DFT results

NaYCoWO6 in P21, no. 4, neutral Y on the Na site, 40-atom cell; r2SCAN; mean outward shift of the defect site's first shell of neighbours: -0.096 Å; largest shift of a host atom: 0.162 Å
ScAuIn in P-62m, (10-10) surface, 17.6 Å film; PBEsol; density of states within about 0.2 eV of the Fermi level: 0.611 states/eV per atom
alpha-V2O5 in Pmmn, no. 59, P atom occupying an O lattice site (1-fold site), 1 in 20; HSE06 (remark: doubtful: it includes the strain energy of another functional's geometry); substitution energy: 0.41 eV
MnNi3Ga2 in P-3m1, no. 164, (10-10) facet, 7.0 Å film; LDA; density of states within about 0.2 eV of the Fermi level: 0.615 states/eV per atom; spin polarisation near the Fermi level: -13.85 %; largest spin moment on one atom: 3.651 μB
MnFe2Ni2 in R-3m, no. 166, (0001) facet, 12.0 Å film; HISS (remark: doubtful: the cells may be in different spin or electronic states, so their differences needn't come from the stated change); density of states within about 0.2 eV of the Fermi level: 0.164 states/eV per atom; spin polarisation near the Fermi level: 18.76 %
SrZn4Si3 in P4/mmm, no. 123, neutral Zn self-interstitial, 32-atom cell, from the pure elements; LDA (remark: doubtful: it includes the strain energy of another functional's geometry); formation energy: 1.11 eV
Ti2MnFe in Fm-3m, no. 225, neutral Ti vacancy, 32-atom cell, from the pure elements; r2SCAN+rVV10 (remark: doubtful); formation energy: 3.50 eV
Y2C2Se in P-1, B substituting for C (site 2 of 2), 1 in 12; HSE06; substitution energy: 0.38 eV
Mn3Co in I4/mmm, no. 139, (100) facet, 3.5 Å film; PBEsol; surface energy: 3.36 J/m²
La2CuAl6Si4 in R-3m, no. 166, (10-11) facet, 3.6 Å film; HSEsol; density of states within about 0.2 eV of the Fermi level: 0.339 states/eV per atom
Y2Se3 in R-3c, (0001) surface, 9.6 Å film; PET-OMat-S (machine-learned potential); surface energy: 0.11 J/m²
AuCu3Sn2Bi2 in P3m1, no. 156; HSE06 (remark: doubtful: it includes the strain energy of another functional's geometry); formation energy: 0.00 eV per atom